First-principles data

Q: What does ωB97X-D3(BJ) give for gas-phase ligand exchange between GeH₄ and SiH₂I₂ to form GeH₃I and SiH₃I?
A: The 298 K reaction entropy at 1 bar is 11.8 J/(mol K) and the change in zero-point energy on reaction is 1.9 kJ/mol.

Task: estimate the PBEsol on r2SCAN geometries result for an additional cobalt atom in the amorphous Zn₂SiO₄ matrix (εF = Eg/2, referenced to the VBM) (remark: not checked against measurements; a learned potential made the glass).
Answer: thermodynamically stable charge state 2 e

Q: What does r2SCAN ΔSCF on r2SCAN+rVV10 geometries give for an O atom (bonded to Mo) of intact adsorbed MoO2Cl2 on bare diamond(100), with symmetric dimers (2×1) (coverage 0.99 per nm²) (remark: its lab check passed, but had no case like this; partly dissociated, with a bond stretched by over 18%; less sure, as electrons probably drifted into a level that the hole pulls down)?
A: The O 1s BE (vs. E_vac of the adsorbate-free surface, one-point calibration to experiment) is 536.47 eV.

Q: What does PBE0-D3(BJ)/SMD//B3LYP-D4 give for the aqueous cleavage of the Si-O bond of Si(C(CH3)3)(OH)2-OSiH3 (a cluster model of a low-k film or a silane's monolayer) by water (+3 explicit H2O, pure H2O, associative) (remark: this method missed its lab check; the change with temperature is unreliable)?
A: The base-10 logarithm of the per-bond Eyring rate (s⁻¹) in neat water at 80 °C is -5.8 and the base-10 logarithm of the per-bond Eyring rate (s⁻¹) in neat water at 160 °C is -4.2.

Task: estimate the HSE06 ΔSCF on r2SCAN+rVV10 geometries result for a C atom (bonded to N and 2 C; C-N 1.37 Å, C-C 1.40 to 1.41 Å) of intact adsorbed benzotriazole on TiO₂(001) (anatase, hydroxylated, terminal OH at 4.7 nm⁻²) (surface concentration Γ = 0.78 nm⁻²) (remark: its lab check passed, but had no case like this; the real surface's full reconstruction is left out).
Answer: C 1s BE (vs. E_vac of the adsorbate-free surface, one-point calibration to experiment) 291.35 eV

Q: What does harmonic transition-state theory on RPBE//rev-vdW-DF2 give for the reaction WOCl4* → WOCl3* + Cl* on Si-terminated tetragonal WSi2(112) precovered with 12.1 O per nm² (1.24 nm² cell) (remark: the barrier may be far too high, as the path may not begin at the reactant's lowest pose; the surface itself rearranges; the layer rearranges into a higher form than its reference, and a lower one may exist; may include a further rebuilding of the surface; a lower path, on which other bonds change too, may exist)?
A: The log₁₀ of the reaction probability per gas-surface collision at 300 °C, without blocking by the layer is -26.5.

Q: What does rev-vdW-DF2 give for CH3CH2I adsorbed on Ir(111) precovered with 2.9 CH2CHCH2 per nm² (1.03 nm² cell)?
A: The net atoms-in-molecules (AIM) charge of the adsorbate is 0.21 e, the adsorption-induced work function shift Δφ is -0.26 eV and the ω_max of the adsorbate (harmonic) is 3034 cm⁻¹.

Task: estimate the ωB97X-D3(BJ) result for an intermediate formed when Ta(CH₃O)₅ undergoes gas-phase ligand exchange with Al(CH₃)₃ to yield Ta(CH₃O)₄(CH₃) and Al(CH₃O)(CH₃)₂ (singlet spin state, old bonds retained alongside the new).
Answer: Al-O internuclear distance for the bond formed in going from reactants to products 1.83 Å and MBO(Al–O) for the bond formed during the reaction 0.61